Computed values

Crystal; Case; Method; Remark; Binding energy Eb of the titanium 2p3/2 level with respect to the vacuum level of the surface without adsorbates (calibrated to one measured line) [eV]
fluorinated anatase TiO₂(101) slab with F densities of 5.2 nm⁻² (terminal) and 5.2 nm⁻² (bridging); "surface Ti atom (bonded to 2 F and 4 O, and to O of the adsorbate; 1.5 Å below the adsorbate-free surface's top heavy atom) beside intact adsorbed acetic acid, θ = 0.86 nm⁻²"; PBEsol ΔSCF on r²SCAN+rVV10 geometries; "its lab check passed, but had no case like this; its calibration, in a metal, may not carry over; functionals disagree widely; less sure for a transition metal in a compound"; 465.34